DFT results

| crystal | symmetry | method | mean interband ε2 from 800 to 2500 nm |
|---|---|---|---|
| ThNi2P2 | Pnma | DFT-r2SCAN | 30 |
| SrRu$_2$Si$_2$ (strontium ruthenium silicide) | I4/mmm, #139 | DFT-r2SCAN | 26 |
| Y-Ru-Ir compound Y$_4$RuIr | C2/c, #15 | DFT-r2SCAN | 34 |
| Pd-Pt-Ga compound Pd$_2$Pt$_8$Ga | C2/m, #12 | DFT-r2SCAN | 83 |
| Sc-Pd-Cu compound Sc$_4$Pd$_2$Cu | R$\bar{3}$m, #166 | DFT-r2SCAN | 39 |
| Pd-Pt-In compound Pd$_5$Pt$_2$In$_2$ | C2/m, #12 | DFT-r2SCAN | 35 |
| Ba$_2$Ir$_2$Ga$_2$B (barium iridium gallium boride) | C2/m, #12 | DFT-r2SCAN | 16 |
| Zr-Rh compound Zr$_2$Rh | Pnma, #62 | DFT-r2SCAN | 37 |